HZO (Pc, no. 7), Al substituting for Hf (AlHf), net spin moment: 2 μB for charge +1, 1 μB for charge 0 by DD-r2SCAN (remark: the same atoms are lower as another defect; such values missed their lab check) -> effective phonon energy ħΩ in charge state +1, along the +1/0 configuration coordinate 26 meV, energy released on relaxing charge state 0 from the equilibrium geometry of charge state +1 to its own 1.61 eV, HR factor, q = 0, starting at the q = +1 geometry 45, effective phonon energy ħΩ in charge state 0, along the +1/0 configuration coordinate 32 meV, emission linewidth at 0 K for electron capture by the +1 charge state 0.51 eV
the gas-phase ion-pair formation e⁻ + Ti(NMe2) → Ti⁻ + NMe2⁺ (rearranged) + e⁻ by B2GP-PLYP-D3(BJ)//ωB97X-D3(BJ) (remark: not checked against measurements; a ground state's spin is unsure) -> thermochemical threshold Eth(0 K) 8.59 eV
adjacent Mn_W–O_Se complex in free-standing monolayer 2H-WSe₂ by DFT-HSE06 (remark: such sites, shapes and spins missed their lab check) -> O–W bond length to the nearest neighbor (q = 0) 1.99 Å, net atomic charge of O from Bader analysis, charge state 0 -1.17 e, Mn–O bond length to the nearest neighbor (q = -1) 2.22 Å, net atomic charge of Mn from Bader analysis, charge state -1 1.13 e, O–W bond length to the nearest neighbor (q = -1) 1.99 Å, net atomic charge of O from Bader analysis, charge state -1 -1.18 e
near-interface O vacancy complexed with 2 H atoms at Si₄O₅N₂/Si(001), z = 0.6 Å into amorphous Si₄O₅N₂, with z = 0 at interface 1 by DFT-r2SCAN (remark: one site in one model; not checked against measurements) -> binding energy (positive if bound) relative to 2 separate atoms of interstitial H 4.3 Å into the amorphous Si4O5N2 (Fermi level at the VBM of Si) 3.62 eV, binding energy (positive if bound) relative to 2 separate atoms of interstitial H 4.3 Å into the amorphous Si4O5N2 (Fermi level at mid-gap of Si) 4.20 eV, binding energy (positive if bound) relative to 2 separate atoms of interstitial H 4.3 Å into the amorphous Si4O5N2 (Fermi level at the CBM of Si) 3.44 eV
W(110)-(2×1)-O (θ = 1/2, 3-fold hollow sites), Cl atom (in Cl3Hf; bonded to Hf) of the adsorbed product of the step HfCl4 → HfCl3* + Cl*, 0.88 nm⁻² coverage by r2SCAN+rVV10 (remark: the product may have lower forms) -> bond length d(Cl-Hf) 2.33 Å, height relative to the topmost heavy atom of the surface before adsorption 3.6 Å
tungsten disilicide (I4/mmm, no. 139), Cl in an interstitial position (Clᵢ), Cl absorbed from Cl₂ gas into its preferred site, coordinated to 2 W and 6 Si by r2SCAN+rVV10 on rescaled r2SCAN geometries (remark: not checked against measurements) -> solution energy without ZPE correction 8.76 eV, solution energy including r2SCAN zero-point energy 8.82 eV
clean m-HfO₂(-111), S atom (bonded to H and C, and to Hf of the surface; donating an H bond to O) of intact adsorbed BuSH, 0.76 nm⁻² coverage by PBEsol ΔSCF on r2SCAN+rVV10 geometries (remark: not checked against measurements) -> core-level S 2p3/2 binding-energy shift (relative to S bonded to H and C in gaseous BuSH) -0.67 eV
*CoCl₂ + *SiH₃ → *CoCl + *SiH₃Cl on the mixed Co/Si-terminated CoSi₂(110) surface by rev-vdW-DF2 (remark: this method puts whole depositions too far uphill) -> reaction energy E_rxn, non-interacting separate adsorbates 0.08 eV
Pt impurity at the (10-11) symmetric tilt boundary with [1-210] tilt axis in hexagonal close-packed Ru, solute swapped for a Ru atom 2.3 Å from the plane of the boundary, one per 0.66 nm² of boundary area by DFT-r2SCAN (remark: this method missed its lab check) -> segregation energy relative to a substitutional site in bulk Ru (negative = favorable segregation) -0.03 eV
Ta2AlC (P63/mmc), Ag migration by the vacancy mechanism, on Al's site, paired with a vacancy of Al by optB86b-vdW on r2SCAN geometries (remark: not checked against measurements) -> solute–vacancy binding energy (positive = attractive) -0.11 eV
gas-phase reaction AlMeCl2 → AlMeCl + Cl by a collision-limit estimate on ωB97M-V//PBE0-D3(BJ) (remark: not checked against measurements) -> upper limit of log10 k∞ (k∞ in s⁻¹) at 200 °C -39.0, upper limit of log10 k∞ (k∞ in s⁻¹) at 300 °C -29.3, upper limit of log10 k∞ (k∞ in s⁻¹) at 400 °C -22.5
amorphous In-Ga-Zn oxide (In:Ga:Zn = 5:1:3), O atom (bonded to 3 In and 1 Zn; 1.73 Å from the defect) at interstitial H (charge -1; as a hydroxyl; nearest metals In at 2.5 Å, In at 2.5 Å, Zn at 2.5 Å, In at 2.6 Å and In at 2.7 Å) by HSE06 on r2SCAN geometries (remark: such values missed their lab check; a learned potential made the glass; it may ionize in a larger cell; metals trap two of the electrons, and in HSE06 such forms are almost never as stable as charge +1; includes a lasting rearrangement of the glass) -> NQCC C_Q for ¹⁷O 3.45 MHz
adsorbate-free buckled-dimer Ge(100)-p(2×2) surface, one impact of a neutral 15 eV Ar atom, incident at 0° to the surface normal, trajectory 1.00 Å and 1.57 Å from two Ge atoms at depths of 1.6 Å and 3.0 Å below the top respectively, 0 K slab by r2SCAN molecular dynamics (remark: not checked against measurements; one trajectory, not a mean) -> kinetic energy retained by the reflected argon 3.91 eV, percentage of initial kinetic energy retained by the reflected argon 26.1 %, Ar reflection angle (from the surface normal) 34 °, deflection angle of the reflected Ar from its incoming direction 146 °
Nb on Ru's site in amorphous Ru37Ta37N26, mean over sites by RPBE on r2SCAN geometries (remark: not checked against measurements; a learned potential made the glass; only 2 sites gave a value) -> formation energy of the substitutional atom, bulk Nb and Ru references 0.00 eV
amorphous indium-zinc oxide (2:1 In:Zn), O atom (bonded to 4 In; 3.02 Å from the defect) at interstitial H (charge -1; as H on metal; nearest metals Zn at 1.6 Å, Zn at 1.7 Å, In at 2.9 Å, In at 3.3 Å and Zn at 3.6 Å) by LAK on r2SCAN geometries (remark: such values missed their lab check; a learned potential made the glass; usually not the lowest form at this charge; includes a lasting rearrangement of the glass) -> NQCC C_Q for ¹⁷O -2.53 MHz
the reaction SiH(CH3)3* → Si(CH3)3* + H* on Mo(110) precovered with 10.7 F per nm², 1.12 nm² cell by RPBE//rev-vdW-DF2 (remark: the layer has a lower arrangement that the search missed; the layer rearranges into a higher form than its reference, and a lower one may exist; any barrier to entering the layer is left out) -> transition-state level on the energy profile, with the gas-phase reactant as zero 0.12 eV
4H-SiC (P63mc), P on C's site next to interstitial H, on the quasi-cubic site of C, net spin 0 μB at charge +2 and 1 μB at charge +1, in a metastable form at charge +1 by DFT-r2SCAN (remark: one charge is never the lowest (negative U); it has rearranged away from the named sites; the pair isn't bound at some charges; from an extrapolated curve; such values missed their lab check) -> energy released on relaxing charge state +1 from the equilibrium geometry of charge state +2 to its own 0.32 eV, HR factor, q = +1, starting at the q = +2 geometry 5.4
H_i point defect near the interface of a-ZrO₂ on a-Al₂O₃, 1.6 Å from interface 2 in a-ZrO₂, bonded to 1 O for q = +1 and to 2 Zr for q = -1 by DFT-HSE06 (remark: one site in one model; a metastable level; the H stays a proton, with its electrons on the stack's own atoms; its depth differs with its charge; this method missed its lab check) -> +1/0 trap level above the valence band edge of amorphous ZrO₂ 4.85 eV, depth of the (+1/0) defect level below the conduction band edge of amorphous ZrO₂ 0.22 eV, +1/0 trap level above the valence band edge of amorphous Al₂O₃ 4.46 eV, depth of the (+1/0) defect level below the conduction band edge of amorphous Al₂O₃ 0.98 eV, 0/-1 trap level above the valence band edge of amorphous ZrO₂ 2.27 eV, depth of the (0/-1) defect level below the conduction band edge of amorphous ZrO₂ 2.80 eV
gallium vacancy in the vicinity of the interface between a pseudomorphic Al₀.₅Ga₀.₅N layer and GaN(0001), 6.2 Å deep in GaN from interface 1, the Ga-polar (0001) face of GaN in contact with Al₀.₅Ga₀.₅N, 4-fold N coordinated by DFT-HSE06 (remark: one site in one model) -> net spin magnetic moment in charge state -1 2 μB, smallest N-N interatomic distance across the vacant site (charge state -1) 3.42 Å, Hirshfeld spin on the main spin-bearing atom, N, q = -1 0.74 μB
Al8SbAs7 (F-43m), F on Sb's site, an ordered alloy, with the pure elements as reservoirs by DFT-HSE06 (remark: not checked against measurements) -> defect formation energy E^f for a mid-gap Fermi level -2.04 eV, most stable charge state with the Fermi level at midgap 0.00 e, formation energy in the +2 charge state with the Fermi level at the valence band maximum -3.30 eV, formation energy in the 0 charge state with the Fermi level at the valence band maximum -2.04 eV
titanium carbide (Fm-3m, no. 225), dissolved Ca, element-rich limits at μi = μi(pure element) or where a vacancy formation energy reaches zero, other compounds neglected by DFT-r2SCAN (remark: this method missed its lab check; this route is in doubt) -> equilibrium activation energy for diffusion by the Ti vacancy mechanism, relative to its most stable site (Ti-rich limit) 8.03 eV, C-rich equilibrium activation enthalpy of diffusion via V_Ti, with its most stable site as the zero of energy 7.22 eV
magnesium oxide, Al substituting for Mg complexed with a Mg vacancy (AlMg–VMg), charge +1, spin 1, about C2v symmetry, nucleus: Mg with 6 O at 2.04 to 2.15 Å, 2.15 Å from the atom with the most spin, mean of 4 alike by r2SCAN on HSE06 geometries -> e²qQ/h for ²⁵Mg 2.25 MHz, local spin population from Voronoi analysis -0.005 electrons
In on W's site in amorphous W2C, mean over sites by PBEsol on r2SCAN geometries (remark: not checked against measurements; a learned potential made the glass; only 1 site gave a value; sites were chosen for an easy hop of the host's atom) -> attractive interaction energy with a neighbouring W vacancy (negative if repulsive) -0.38 eV, activation barrier for a jump into an adjacent vacant W site 0.61 eV, activation energy of the vacancy hop relative to that of W itself (difference in barriers minus vacancy binding) 0.03 eV
copper dialuminide (001) (I4/mcm, no. 140), C16 structure, 16.8 Å slab, relaxed in the 1×1 cell, cut between atomic planes 1.20 Å apart, with Cu outermost on one side and Al on the other, on the side cut with Al outermost, for the outermost Al atom by DFT-r2SCAN -> nearest-neighbor Al–Cu distance (larger of 2 distinct values) 2.455 Å
Si_2O≡Si dangling bond near the Si(001)/SiO₂ interface, 1.2 Å into the Si from interface 1, total charge 0, reaction: Si• + NH3 → Si-NH2 + H by HISS + transition-state theory with a kT/h prefactor (remark: one path at one site in one model; the bonds that change differ from those named; the released atom ends up bonded, not free; only one step of a longer route, starting from an intermediate; the products have a lower arrangement; not checked against measurements) -> log10(k_rev/s⁻¹) with zero-point energy correction at 125 °C 7.1, log10(k_rev/s⁻¹) with zero-point energy correction at 400 °C 9.7
H₂ adsorbed on Ir(111) precovered with 2.5 Me-amd per nm², 1.61 nm² cell, Me-amd: N,N'-dimethylacetamidinate by optB88-vdW//rev-vdW-DF2 (remark: the same calculation in rev-vdW-DF2 missed its lab check on clean surfaces) -> adsorption energy E_ads (negative = bound) -0.13 eV
the aqueous cleavage of the Si-O bond of Si(OH)3-OSi(OH)3 (a cluster model of SiO2) by H3PO4, no further explicit waters, etchant at 1 mol/L, associative path by r2SCAN-D4/SMD//B3LYP-D4 (remark: this method missed its lab check) -> ΔGRC relative to isolated reactants (T = 25 °C) -12.0 kJ/mol, ΔG at 25 °C from the separated reactants to the first transition state (Si–O bond formation with hydrogen transfer) 68.7 kJ/mol, ΔG(separated reactants → intermediate adduct) at 25 °C 63.5 kJ/mol, relative Gibbs energy of the post-reaction complex (25 °C, separated reactants as zero) 14.2 kJ/mol
substitutional carbon (C_O) near the interface in an amorphous HfO₂-on-InGaZnO₄ stack, both layers amorphous, z = 6.7 Å into amorphous InGaZnO₄, with z = 0 at interface 1 by DFT-HSE06 (remark: one site in one model; a metastable level; a nearby site is lower; a lower state of another sort isn't counted; includes a wider rearrangement of the stack; this method missed its lab check) -> +3/+2 trap level above the valence band edge of amorphous InGaZnO₄ 1.12 eV
alpha-alumina (R-3c, no. 167), C substituting for Al complexed with Ga substituting for Al (CAl–GaAl), charge +3, spin 1, about C1 symmetry, nucleus: Al with 6 O at 1.82 to 1.99 Å, 1.88 Å from the atom with the most spin by DFT-HSE06 (remark: the isotropic part lacks core polarization) -> smallest-magnitude principal component of A(²⁷Al) -11.6 MHz, intermediate-magnitude principal value of the ²⁷Al hyperfine tensor -13.3 MHz, principal ²⁷Al hyperfine coupling of largest magnitude -13.6 MHz
amorphous Ga2O3, Ga atom (bonded to 5 O at 1.87 to 2.06 Å), defect-free, quenched sample 7 by HSE06 on r2SCAN geometries (remark: such values missed their lab check; a learned potential made the glass) -> C_Q (e²qQ/h) of ⁷¹Ga -20.6 MHz
β-Si₃N₄(0001) surface with 6.0 NH₂ and 6.0 NH groups per nm², Ta atom (in a molecule with no bond to the surface; bonded to 5 N) of intact adsorbed Ta(NMe2)5, 0.67 nm⁻² coverage by r2SCAN ΔSCF on r2SCAN+rVV10 geometries (remark: its lab check passed, but had no case like this; its calibration, in a metal, may not carry over; less sure for a transition metal in a compound) -> Ta 4f7/2 core-level binding energy (CLBE, from the surface's pre-adsorption vacuum level, aligned to one measured peak) 28.63 eV
V_O close to the interface of SiO₂ with unstrained Si₀.₅Ge₀.₅(001), 0.1 Å into the Si0.5Ge0.5 from interface 1, total charge 0, reaction: Si-Si + H2 → Si-H + H-Si by DFT-HSE06 (remark: one path at one site in one model; not checked against measurements) -> relative energy of the transition state (zero: separated neutral site and H₂ gas molecule) 2.29 eV, EFS relative to neutral site + H₂(g) 0.50 eV